DFT results

formula	space group	case	theory	remark	result
2H-MoS2	P63/mmc	Ta on Mo's site, with the pure elements as reservoirs	HSE06	a hybrid suits this metal reservoir poorly; not checked against measurements	ΔHf (EF = E_VBM + Eg/2) -1.31 eV; energetically most favorable charge state, Fermi level halfway between VBM and CBM -1 e; formation energy at the VBM for charge state 0 -0.71 eV; formation energy at the VBM for charge state -1 -0.59 eV
Ga replacing Al near the interface of an amorphous Al2O3 layer on amorphous InGaZnO4	-	1.8 Å into the amorphous Al2O3 from interface 1, at a site bonded to 4 O	HISS	one site in one model; shallow levels aren't counted	only stable charge state within the gap of amorphous InGaZnO4 0.00 e
thermal ALD of Al3Ta on Al-terminated Al3Ta(110) from TaCp(CO)4, then Al(CH3CH(CH2)CH3)3	-	doses: 10 Pa for 2 s then 100 Pa for 10 s, with 5 s purges	a mean-field microkinetic model on r2SCAN+rVV10//rev-vdW-DF2 (worse than guessing on published processes)	this model missed its lab check; the model has no sink for the precursor's carbon, so any that stays limits growth; saturation is unsure, as dense layers rebuild the surface; the cycles deposit an excess of the co-reactant's metal, with solid C favoured; the co-reactant alone keeps depositing its own metal	net Al GPC at 200 °C 53 atoms/nm²; net Ta GPC at 200 °C 0.00 atoms/nm²
clean W(110) vs. AlN(0001) with 75% of the top-layer Al atoms capped by NH2 and the other 25% by NH3	-	initial uptake of tetrakis(dimethylamido)hafnium after the inhibitor butanal (100 Pa; a layer with a one-molecule gap in each cell wherever it stays), precursor at 10 Pa	transition-state theory on optB88-vdW//r2SCAN+rVV10 (no better than guessing on published processes)	r2SCAN+rVV10 missed its lab check on sticking probabilities; first steps on ideal surfaces, not a film's selectivity; the limits are for a further step that takes 1 s or no time; this approach missed its lab check on selectivity; uptake on AlN is rough; uptake on W(110) may be too high	lower bound on the base-10 logarithm of the uptake rate on W(110) relative to AlN at 150 °C 2.1; lower bound on the base-10 logarithm of the uptake rate on W(110) relative to AlN at 250 °C 1.2; lower bound on the base-10 logarithm of the uptake rate on W(110) relative to AlN at 350 °C 0.7; upper limit of log10 of the uptake rate on W(110) over that on AlN at 150 °C 4.4; upper limit of log10 of the uptake rate on W(110) over that on AlN at 250 °C 3.1; upper limit of log10 of the uptake rate on W(110) over that on AlN at 350 °C 2.1
Ni(CH2CHCH2) adsorbed on Ni/Si-terminated NiSi(111)	-	-	rev-vdW-DF2	-	q_ads (Bader) -0.89 e; work function shift on adsorption at 1 adsorbate per 1.16 nm² -0.48 eV; top harmonic vibrational frequency of the adsorbed species 3096 cm⁻¹
N atom transfer from adsorbed CH2N to the Al-terminated RuAl(100) surface, leaving CH2*	-	-	r2SCAN+rVV10//rev-vdW-DF2	not checked against measurements	reaction energy with each species adsorbed separately 0.30 eV
structurally amorphous Rh65O35	-	melt-quenched	PBEsol	a learned potential made the glass	electronic density of states at the Fermi energy 1.0 states/(eV atom)
amorphous InGaO_x (In/Ga = 3/1)	-	108 O atoms, defect-free, quenched sample 2	LAK on r2SCAN geometries	such values missed their lab check; a learned potential made the glass	¹⁷O C_Q magnitude averaged over all sites 3.43 MHz; site-averaged magnitude of the ¹⁷O NMR quadrupolar coupling C_Q (53 sites with 3 metal atoms in the first coordination shell) 4.41 MHz; site-averaged magnitude of the ¹⁷O NMR quadrupolar coupling C_Q (55 sites with 4 metal atoms in the first coordination shell) 2.48 MHz
TiI4 on the bare cobalt (0001) surface	-	coverage 1.19 per nm², intact	r2SCAN+rVV10	partly dissociated, with a bond stretched by over 18%	energy cost of deforming the surface to its adsorbed geometry 0.18 eV; adsorbate contribution to the deformation energy 3.96 eV; interaction energy between the distorted adsorbate and distorted surface -8.88 eV; ΔEc,nl on adsorption (nonlocal dispersion term) -1.21 eV; ΔZPVE upon adsorption -0.01 eV; top harmonic vibrational wavenumber of the adsorbate 266 cm⁻¹
bare W(110) versus methylated amorphous SiO2 (a model of SiOCH), with 2.8 Si-CH3 and 1.4 OH per nm²	-	initial uptake of bis(ethylcyclopentadienyl)ruthenium after the inhibitor acetic acid (100 Pa; a layer with a one-molecule gap in each cell wherever it stays, which leaves SiOCH with none), precursor at 10 Pa	transition-state theory on r2SCAN+rVV10 (no better than guessing on published processes)	this method missed its lab check on sticking probabilities; first steps on ideal surfaces, not a film's selectivity; one patch of a glass that a learned potential made; the slab may have a lower form; this approach missed its lab check on selectivity; uptake on SiOCH may be too high; uptake on W(110) is rough	log10 uptake rate on W(110) minus log10 uptake rate on SiOCH at 250 °C 3.2; log10 uptake rate on W(110) minus log10 uptake rate on SiOCH at 350 °C 1.8
Sb-doped wurtzite GaN with Sb on 25% of cation sites	-	stress-free, one quasi-random Ga36Sb12N48 cell, single domain	LDA	not checked against measurements; the gap is narrow, which makes responses unsure	piezoelectric tensor element e31 0.30 C m⁻²; piezoelectric tensor element e15 -0.28 C m⁻²; piezoelectric modulus e31,f of a laterally clamped film 0.43 C m⁻²
an isolated pair of neutral Ag and W atoms	-	lowest electronic state found, relative to the separate atoms	scalar-relativistic ωB97M-V	not checked against measurements; lacks spin-orbit coupling, which matters here	V(r = 1.8 Å) 6.626 eV; V(r = 2 Å) 1.862 eV; V(r = 2.2 Å) -0.332 eV; V(r = 2.4 Å) -1.257 eV
isolated neutral H–Lu atom pair	-	lowest electronic state found, classical scattering by the repulsive part of the potential, by centre-of-mass energy	scalar-relativistic CCSD(T)	not checked against measurements	momentum-transfer cross section at 100 eV 1.15 Å²; momentum-transfer cross section at 300 eV 0.562 Å²; momentum-transfer cross section at 1000 eV 0.220 Å²; momentum-transfer cross section at 3000 eV 0.0814 Å²
CuAu-ordered Ga0.5Al0.5As	P-4m2	gallium-site ruthenium, an ordered alloy	DD-RSH-CAM	less sure for a partly filled d or f shell	(+1/0) defect level above the top of the valence band 0.78 eV; donor ionization energy (+1/0) 1.25 eV; acceptor ionization energy (0/-1) 1.22 eV; (0/-1) defect level below the bottom of the conduction band 0.81 eV; (-1/-2) defect level above the top of the valence band 1.64 eV; (-1/-2) defect level below the bottom of the conduction band 0.39 eV
a shorted capacitor of polar (Pca21) Hf0.5Zr0.5O2 (001) between Ti-ended TiN(111) electrodes	-	8 cation planes thick, ordered alloy, rock-salt TiN strained to fit the film, abrupt single-domain model, polarization counted from cubic fluorite, with 1 O removed for each outermost cation at its top interface, polarized away from the top interface, at the interface that the polarization points away from	r2SCAN+rVV10	not checked against measurements; the film became distorted at an interface	interfacial separation (outermost film cations to first electrode plane) 2.69 angstrom; buckling of the first electrode layer 0.03 angstrom; Bader charge summed over the near half of the electrode, per interface area 0.08 e/nm²
gas-phase dissociation GeCl2(PMe3)⁺ → GeCl2⁺ + PMe3	-	-	ωB97M-V//ωB97X-D3(BJ)	not checked against measurements	D(0 K) 3.40 eV